Compound, Space group, System, Functional, Volume [Å³/atom]
HfV3Si2C6, P3m1, -, MACE-MPA-0 (machine-learned potential), 12
Sr2MgAlIn2, Cm, uniaxially strained by +2.25% along [010], PET-OMAD-S (machine-learned potential), 28
V8SiGe3, P422, -, r2SCAN, 14
BaMn2Ge2, I4/mmm, -, MACE-MPA-0 (machine-learned potential), 21